Computed values

PET-OMat-S (machine-learned potential) run on rhombohedral CuMn2SnO6 [#146] finished: cell volume per atom = 11.2 Å3/atom